C<sub>2</sub>Cu<sub>2</sub>LuY [Fmmm] | r²SCAN | energy of mixing from YCuC and LuCuC in the P42/mmc structure 3.505 meV/atom